With PBEsol, we obtain for RbK2MoSe4 (#121) (remark: doubtful: the cell and its end members may not have kept one structure) a mixing energy relative to K$_{3}$MoSe$_{4}$ and Rb$_{3}$MoSe$_{4}$ in the I$\bar{4}$3m structure of 0.569 meV atom⁻¹.

With PBEsol, we obtain for ordered Rb$_{2.5}$K$_{0.5}$MoSe$_{4}$ (P$\bar{4}$2m) (remark: doubtful: the cell and its end members may not have kept one structure) a mixing energy relative to K$_{3}$MoSe$_{4}$ and Rb$_{3}$MoSe$_{4}$ in the I$\bar{4}$3m structure of 1.277 meV atom⁻¹.